Calculated properties

We ran transition-state theory on CCSD(T)//PBE0-D3(BJ) on the gas-phase reaction SiH3(hmds) → SiH2 + SiMe3(NHSiMe3) (hmds: bis(trimethylsilyl)amido) (remark: not checked against measurements) and found that its log10 of the first-order rate coefficient at the high-pressure limit, in s⁻¹, at 200 °C is -19.4, its log10 of the first-order rate coefficient at the high-pressure limit, in s⁻¹, at 300 °C is -13.7 and its log10 of the first-order rate coefficient at the high-pressure limit, in s⁻¹, at 400 °C is -9.6. We ran transition-state theory on PBE0-D3(BJ) on the gas-phase reaction GaMe2(iPr) → GaHMe2 + propene (remark: not checked against measurements) and found that its log10 of the first-order rate coefficient at the high-pressure limit, in s⁻¹, at 200 °C is -3.5, its log10 of the first-order rate coefficient at the high-pressure limit, in s⁻¹, at 300 °C is -0.7 and its log10 of the first-order rate coefficient at the high-pressure limit, in s⁻¹, at 400 °C is 1.3. We ran transition-state theory on r2SCAN-D4//PBE0-D3(BJ) on the gas-phase reaction IrHF5 → IrF4 + HF (remark: not checked against measurements; a lower saddle may have been missed) and found that its log10 of the first-order rate coefficient at the high-pressure limit, in s⁻¹, at 200 °C is 3.7, its log10 of the first-order rate coefficient at the high-pressure limit, in s⁻¹, at 300 °C is 5.6 and its log10 of the first-order rate coefficient at the high-pressure limit, in s⁻¹, at 400 °C is 6.8. When the gas-phase reaction SiH3(OEt) → SiH4 + MeCHO is calculated with transition-state theory on r2SCAN-D4//PBE0-D3(BJ) (remark: not checked against measurements), the log10 of the first-order rate coefficient at the high-pressure limit, in s⁻¹, at 200 °C is -17.5, the log10 of the first-order rate coefficient at the high-pressure limit, in s⁻¹, at 300 °C is -12.1 and the log10 of the first-order rate coefficient at the high-pressure limit, in s⁻¹, at 400 °C is -8.3. When the gas-phase reaction As(OEt)3 → AsH(OEt)2 + MeCHO is calculated with transition-state theory on ωB97M(2)//PBE0-D3(BJ) (remark: not checked against measurements), the log10 of the first-order rate coefficient at the high-pressure limit, in s⁻¹, at 200 °C is -11.4, the log10 of the first-order rate coefficient at the high-pressure limit, in s⁻¹, at 300 °C is -7.1 and the log10 of the first-order rate coefficient at the high-pressure limit, in s⁻¹, at 400 °C is -4.1. We ran transition-state theory on r2SCAN-D4//PBE0-D3(BJ) on the gas-phase reaction Ge(NMe2)2 → GeH(NMe2) + MeN=CH2 (remark: not checked against measurements; the saddle lies below the separated products) and found that its log10 of the first-order rate coefficient at the high-pressure limit, in s⁻¹, at 200 °C is -2.3, its log10 of the first-order rate coefficient at the high-pressure limit, in s⁻¹, at 300 °C is 0.5 and its log10 of the first-order rate coefficient at the high-pressure limit, in s⁻¹, at 400 °C is 2.5. We ran transition-state theory on ωB97M-V//PBE0-D3(BJ) on the gas-phase reaction MoHCl3 → MoCl2 + HCl (remark: not checked against measurements; spin-contaminated; the products need a change of spin) and found that its log10 of the first-order rate coefficient at the high-pressure limit, in s⁻¹, at 200 °C is -12.2, its log10 of the first-order rate coefficient at the high-pressure limit, in s⁻¹, at 300 °C is -7.6 and its log10 of the first-order rate coefficient at the high-pressure limit, in s⁻¹, at 400 °C is -4.3. When the gas-phase reaction SnH3Br → SnH2 + HBr is calculated with transition-state theory on r2SCAN-D4//PBE0-D3(BJ) (remark: not checked against measurements; the saddle lies below the separated products), the log10 of the first-order rate coefficient at the high-pressure limit, in s⁻¹, at 200 °C is -5.0, the log10 of the first-order rate coefficient at the high-pressure limit, in s⁻¹, at 300 °C is -1.6 and the log10 of the first-order rate coefficient at the high-pressure limit, in s⁻¹, at 400 °C is 0.7.